crystal  case  method  ground-state Bader charge of Cu [e]  Bader atomic charge q(Cu) in the core-hole final state, hole charge counted [e]
adsorbate-free Cu(111)  surface Cu atom (bonded to H and 9 Cu, and to Si of the adsorbate; 0.1 Å above the adsorbate-free surface's top heavy atom; one of 2 alike) beside intact adsorbed SiH2Cl2, 1.14 nm⁻² coverage  r2SCAN on r2SCAN+rVV10 geometries  -0.03  0.49